Si(001)-(2×1):H, reaction SiCl2(g) + H* → SiHCl2* (insertion in a surface bond) at a surface Ge atom next to Si, in-plane supercell area 2.36 nm² by r²SCAN+rVV10 → Si-Ge distance at the transition state (a bond that the reaction forms) 2.45 Å, Si-H distance at the transition state (a bond that the reaction forms) 1.64 Å, Ge-H distance at the transition state (a bond that the reaction breaks) 1.98 Å, lower bound on the transition state's imaginary frequency 425 cm-1